| compound | system | method | remark | result |
|---|---|---|---|---|
| the aqueous cleavage of the Zn-Te bond of Zn(OH)(H2O)2-TeH (a cluster model of ZnTe) by OH⁻ | 3 further explicit waters, etchant at 1 mol/L, hydrolysis | PBE0-D3(BJ)/SMD//B3LYP-D4 | this method missed its lab check; includes the metal's uptake of water; the metal may hold too few waters | complexation free energy at 25 °C (reactant complex minus separated reactants) -31.3 kJ mol⁻¹; free energy of activation (ΔG‡) measured from the separate reactants for replacing the Zn-Te bond with Zn-O at 25 °C 13.1 kJ mol⁻¹; ΔG(separated reactants → product complex) at 25 °C 1.2 kJ mol⁻¹ |
| the reaction Ru(Me-amd)(CO)* → Ru(CO)* + Me-amd* on Al/Ru-terminated RuAl(110) | Me-amd: N,N'-dimethylacetamidinate | harmonic transition-state theory on RPBE//rev-vdW-DF2 | - | lg(k_fwd/s⁻¹) at 200 °C 6.3; lg(k_fwd/s⁻¹) at 300 °C 7.4; lg(k_fwd/s⁻¹) at 400 °C 8.3; log₁₀(k_−1/s⁻¹), reverse step, per site with θ = 1 for each reacting adsorbate, T = 300 °C 8.9 |
| clean m-HfO2(-111) | C atom (bonded to H, 2 C and Zr; one of 5 alike) of intact adsorbed ZrCp(NMe2)3, surface concentration Γ = 0.76 nm⁻² | HSE06 ΔSCF on r2SCAN+rVV10 geometries | not checked against measurements | shift in C 1s binding energy relative to the C with H, 2 C and Zr neighbours in gaseous ZrCp(NMe2)3 -0.09 eV |
| non-crystalline Ga-Zn oxide of metal composition Ga:Zn = 5:1 | O atom (neighbours Ga at 1.85 Å (which has 4 O), Ga at 1.92 Å (4 O), Ga at 1.97 Å (4 O); 1.42 Å from the defect) at an O vacancy (charge +2; the missing O was bonded to 3 Ga; nearest metals Ga at 2.0 Å, Ga at 2.2 Å, Ga at 2.2 Å, Ga at 3.1 Å and Ga at 3.6 Å) | r2SCAN with a full core hole | such values missed their lab check; a learned potential made the glass | chemical shift of the O K absorption edge onset vs. the same atom with the defect absent -0.07 eV; change in oxygen K-edge X-ray absorption centroid energy from that of the same atom without the defect -0.76 eV |